SrLu2S4 (Pnma): theory against experiment

Density. Calculations give 5.95 g/cm³ with HSE06+D3, 5.72 g/cm³ with DFT (r2SCAN) and 5.77 g/cm³ with r²SCAN+rVV10. In the lab it is 5.84 g/cm³ (CaFe2O4 type, X-ray density).